crystal & system & theory & remark & result \\
\hline
Si–O bond scission in Si(OH)3-OSiF3, a molecular model of SiO2, via acidic hydrolysis with H3O⁺ in water & 3 further explicit waters, etchant at 1 mol/L, associative path & PBE0-D3(BJ)/SMD//B3LYP-D4 & this method missed its lab check; the change with temperature is unreliable; probably too high, as the hydronium must stay beside the bond & log10 of the Eyring rate per bond in s⁻¹ (80 °C, 1 mol/L of etchant) -0.8; log10 of the Eyring rate per bond in s⁻¹ (160 °C, 1 mol/L of etchant) 0.0 \\
reaction of HF2⁻ with the cyclic Si(OH)2O(SiH2O) cluster in water (strained SiO2 model, breaking the Si–O bond of Si(OH)2-O) & 3 further explicit waters, etchant at 1 mol/L, associative path & PBE0-D3(BJ)/SMD//B3LYP-D4 & this method missed its lab check & Gibbs energy barrier at 25 °C (largest rise from the reactants or any minimum reached first) 21.7 kJ/mol; log10 of the Eyring rate per bond in s⁻¹ (25 °C, 1 mol/L of etchant) 9.0 \\